First-principles data

Q: What does harmonic transition-state theory on rev-vdW-DF2 give for the WBr5* → WBr4* + Br* step on Si-terminated t-WSi2(112) at a CH3 precoverage of 4.8 nm⁻² (1.24 nm² of surface per periodic cell) (remark: this method missed its lab check on clean surfaces' barriers; the surface itself rearranges; the layer rearranges into a higher form than its reference, and a lower one may exist; may be too fast, as any rise to the separated fragments isn't counted)?
A: The 200 °C forward rate constant, log10(k/s⁻¹) is 9.3, the 300 °C forward rate constant, log10(k/s⁻¹) is 9.9 and the 400 °C forward rate constant, log10(k/s⁻¹) is 10.4.